With DFT (PBE), we obtain for a NiSi2(110) slab (Fm-3m, #225) (11.5 Å film) a surface energy σ of 1.08 J/m².
With DFT (PBEsol), we obtain for an ordered Sc0.6In0.4N(100) slab (C2/m, #12) (14.0 Å film) a surface energy σ of 2.92 J/m².
Calculations on the (110) surface of MnCoNi2 (Pmmm) (8.3 Å film) with DFT (PBE) (remark: doubtful) yield a surface energy σ of 1.91 J/m².
With CHGNet 0.3.0 (machine-learned potential), we obtain for a β-Sn(100) slab (17.8 Å film) a surface energy σ of 0.15 J/m². In experiments on Sn (I41/amd), the mean surface energy is 0.68 J/m² (solid at melting point).